DFT results

compound; space group; theory; remark; formation energy per atom [eV/atom]; observed
Pb2BiTaO6 (lead bismuth tantalum oxide); #148; GGA-PBEsol; -; -1.85; -
Al2AsSbO8; #16; PBE+D3(BJ); -; -1.64; -
TaTiCN; #123; LAK; -; -1.19; -
K3As5O9; P31m; GGA-PBE; -; -1.44; -
intermetallic MnFe3; #187; GGA-PBEsol; doubtful; -0.04; -
B2AlN3; #8; revPBE; doubtful: it includes the strain energy of another functional's geometry; -1.00; -
NbPtS2Se2; #156; r2SCAN+D3(BJ)-ATM; doubtful: it includes the strain energy of another functional's geometry; -0.52; -
AlInPSb; #25; GGA-PBE; -; -0.21; -
Nb2ZrHfBa4O12; #123; SevenNet-0 (machine-learned potential); -; -3.06; -
BaSrIrO4; I4mm; r2SCAN meta-GGA; -; -2.14; -
Sn2Hf3Ge5; R3m; PET-OMAD-S (machine-learned potential); -; 0.29; -
InGaS2; R3m; PBE+D3(BJ); -; -0.62; -
NbWTe4; Cm; rev-vdW-DF2; -; -0.24; -
Ta2WN3 (tantalum tungsten nitride); #155; rev-vdW-DF2; -; -1.00; -
YGaSe2H2; Pmm2; GGA-PBE; doubtful: it includes the strain energy of another functional's geometry; -0.46; -
ScGaAl4N6 (scandium gallium aluminum nitride); #8; GGA-PBEsol; -; -1.37; -
YAlO3 (yttrium aluminum oxide); #140; MACE-MPA-0 (machine-learned potential); -; -3.41; YAlO3 (perovskite, Pnma): formation enthalpy = -1813.4 kJ/mol (298 K)
intermetallic Ag3Sn4; #139; r2SCAN meta-GGA; -; 0.15; -
ZrHf2GeO8; #25; MACE-MPA-0 (machine-learned potential); -; -3.07; -
intermetallic Ta2W; #69; MACE-MPA-0 (machine-learned potential); -; -0.05; -
HfZrTiN3 (hafnium zirconium titanium nitride); #156; PBE+D3(BJ); -; -1.83; -
intermetallic Ag2In2Sn; #8; r2SCAN meta-GGA; doubtful: it includes the strain energy of another functional's geometry; 0.09; -
PbGeP2; #160; r2SCAN+rVV10; doubtful: it includes the strain energy of another functional's geometry; 0.11; -
ReTaS2Se2; #156; vdW-DF2; doubtful: it includes the strain energy of another functional's geometry; -0.46; -